MoZrS4 in P-6m2 was studied in DFT-PBE (remark: doubtful), where its density of states N(E) averaged over approximately E_F ± 0.2 eV equals 0.164 states/eV per atom.

ordered W0.5Mo0.5STe in Cm (under biaxial strain of +1.5% in the (100) plane) was studied in rev-vdW-DF2, where its calculated VBM–CBM gap equals 0.64 eV.

Within DFT-PBEsol, ordered Hf0.5Zr0.5TaS4 in P422 is found to have a ΔE_f of -1.01 eV per atom.

Within DFT-PBE, TlBiOSe in P4/mmm is found to have a V/N of 24.2 Å³ per atom.